DFT results

Crystal & Case & Theory & TS bond distance C-Ge, shorter of the two bonds formed in the reaction [Å] & Distance between C and Ge at the transition state, the longer of two bonds the reaction forms [Å] & Lower bound on ν$_{imag}$ at the transition state [1/cm] \\
\hline
otherwise Cl-covered Ge(001)-2×1 & reaction C2H4(g) → C2H4* (addition to dangling bonds; one C atom bonds to each site) at the two atoms of one dimer (bare Ge and bare Ge), 2.56 nm² cell & r2SCAN+rVV10 & 2.16 & 2.85 & 145 \\